{"formula": "low-density amorphous InGaZnO4 (5.53 g/cm³)", "case": "O atom (of a hydroxyl; neighbours Ga at 2.12 Å (which has 5 O), In at 2.23 Å (6 O), In at 2.27 Å (5 O); H at 0.964 Å; 0.96 Å from the defect) at interstitial H (charge +1; as a hydroxyl; nearest metals In at 2.6 Å, Ga at 2.6 Å, In at 3.0 Å, Ga at 3.0 Å and Zn at 3.5 Å)", "xc": "HSE06 ΔSCF on r2SCAN geometries", "remark": "a learned potential made the glass; includes a lasting rearrangement of the glass; without the cell's charged background, about 0.2 eV higher per unit of positive charge", "oxygen 1s core-level binding energy minus its mean value in the film without defects [eV]": 1.55}
{"formula": "amorphous In-Ga oxide (In:Ga = 1:1)", "case": "O atom (of a hydroxyl; neighbours Ga at 1.91 Å (which has 5 O), Ga at 2.03 Å (5 O), In at 2.63 Å (7 O); H at 0.985 Å; 0.99 Å from the defect) at interstitial H (charge -1; as a hydroxyl; nearest metals Ga at 2.5 Å, Ga at 2.5 Å, Ga at 2.5 Å, In at 2.5 Å and Ga at 3.1 Å)", "xc": "HSE06 ΔSCF on r2SCAN geometries", "remark": "a learned potential made the glass; metals trap two of the electrons, and in HSE06 such forms are almost never as stable as charge +1; includes a lasting rearrangement of the glass; without the cell's charged background, about 0.2 eV higher per unit of positive charge", "oxygen 1s core-level binding energy minus its mean value in the film without defects [eV]": 1.05}
{"formula": "α-cristobalite SiO2 (101) with silanol number αOH = 4.9 nm⁻² (single silanols)", "case": "O atom (in Cl3H3HfO4Ta; bonded to H and Ta) of the adsorbed product of the step Ta-O-H* + HfCl4 → Ta-O-HfCl3* + HCl (earlier: TaCl5 binds at O-H and loses Cl as HCl, then H2O replaces the grafted group's Cl with OH, releasing HCl (four times)), adsorbed at a surface density of 0.61 × 10¹⁴ per cm²", "xc": "PBEsol ΔSCF on r2SCAN+rVV10 geometries", "remark": "not checked against measurements; the product may have lower forms", "O 1s BE shift from O with 2 bonded H neighbors in H2O vapor [eV]": -1.42}
{"formula": "α-Al2O3", "sg": "R-3c, rhombohedral", "case": "defect pair of Ge replacing Al and Si replacing Al, charge -2, atom: O with 1 Si at 1.63 Å and 2 Al at 1.84 to 1.86 Å, 1.6 Å from the defect", "xc": "PBEsol ΔSCF on r2SCAN geometries", "remark": "such values missed their lab check", "O 1s core-level shift (CLS) referenced to the ideal bulk crystal [eV]": -0.24}
{"formula": "monoclinic HfO2", "sg": "P21/c", "case": "Mg on Hf's site next to Si on Hf's site, charge -2, atom: O with 1 Si at 1.64 Å, 1 Hf at 2.06 Å and 1 Mg at 2.08 Å, 1.6 Å from the defect", "xc": "HSE06 ΔSCF on r2SCAN geometries", "remark": "such values missed their lab check", "oxygen 1s core-electron binding energy minus its value at the same site in the defect-free lattice [eV]": 0.17, "O 1s core-level shift with respect to the site-averaged pristine bulk value [eV]": -0.09}
{"formula": "wurtzite OZn", "sg": "P63mc, hexagonal", "case": "Si replacing Zn, charge +2, atom: O with 1 Si at 1.66 Å and 3 Zn at 2.14 to 2.15 Å, 1.7 Å from the defect", "xc": "PBEsol ΔSCF on r2SCAN geometries", "remark": "such values missed their lab check", "O 1s core-level shift (CLS) referenced to the ideal bulk crystal [eV]": 1.91}